Simulation summary

[GGA-PBE] Na2KTe3 (space group P-62m, hexagonal): enthalpy of formation = -0.73 eV atom⁻¹
[PBE0] Ge: calculated direct band gap = 0.704 eV
[GGA-PBEsol] BaSnZr2O6 (space group Pmm2, orthorhombic): enthalpy of formation = -2.93 eV atom⁻¹
[LDA] LaNdO3 (space group P3m1, trigonal), +1.6% (0001) biaxial strain, out-of-plane dimension fixed: magnetic moment = 0.60 μ_B/atom